crystal & system & method & remark & result \\
\hline
a-InGaZnO$_4$ model prepared by cooling at 3 K/ps & O atom (of a hydroxyl; neighbours In at 2.11 Å (which has 6 O), In at 2.14 Å (6 O); H at 0.980 Å; 0.98 Å from the defect) at interstitial H (charge +1; as a hydroxyl; nearest metals In at 2.6 Å, Zn at 2.6 Å, In at 2.6 Å, Ga at 2.7 Å and Zn at 2.9 Å) & r2SCAN ΔSCF & a learned potential made the glass; includes a lasting rearrangement of the glass; without the cell's charged background, about 0.2 eV higher per unit of positive charge & oxygen 1s core-level binding energy minus its mean value in the film without defects 1.05 eV \\
amorphous In-Ga-Zn oxide (In:Ga:Zn = 4:1:1) & O atom (of a hydroxyl; neighbours Zn at 2.10 Å (which has 4 O), In at 2.17 Å (5 O), In at 2.27 Å (5 O); H at 1.012 Å; 1.01 Å from the defect) at an O vacancy holding two H (charge +2; as one H on metal and a hydroxyl; the missing O was bonded to 3 In and 1 Zn; nearest metals Zn at 1.9 Å, In at 2.1 Å, In at 2.2 Å, In at 2.4 Å and In at 3.6 Å) & HSE06 ΔSCF on r2SCAN geometries & a learned potential made the glass; without the cell's charged background, about 0.2 eV higher per unit of positive charge & oxygen 1s core-level binding energy minus its mean value in the film without defects 1.29 eV \\
dried a-SiO$_2$ with strained, exposed Si atoms and 1.4 free OH groups per nm² & O atom (in C7H6O; bonded to C, and to Si of the surface) of reacted benzaldehyde (inserted into a surface Si-O bond), areal coverage of 0.69 per square nanometer & HSE06 ΔSCF on r2SCAN+rVV10 geometries & not checked against measurements; one small patch, and a learned potential made the glass; the surface is metastable, as it has a lower form; other products may be lower & core-level O 1s binding-energy shift (relative to O bonded to C in gaseous benzaldehyde) 0.59 eV \\
hydroxylated ($\bar{1}$11) face of monoclinic-phase HfO$_2$ bearing 2.3 terminal and 2.3 bridging OH groups per square nanometer & O atom (in C9H21HfO3; bonded to C and Hf) of the adsorbed product of the step O-H* + Hf(OiPr)4 → O-Hf(OiPr)3* + iPrOH, areal coverage of 0.76 per square nanometer & r2SCAN ΔSCF on r2SCAN+rVV10 geometries & not checked against measurements; the product may have lower forms & core-level O 1s binding-energy shift (relative to O bonded to C and Hf in gaseous Hf(OiPr)4) -0.01 eV; initial-state part of the O 1s shift (relative to O bonded to C and Hf in gaseous Hf(OiPr)4) 0.96 eV; final-state (screening) part of the O 1s shift (relative to O bonded to C and Hf in gaseous Hf(OiPr)4) -0.97 eV \\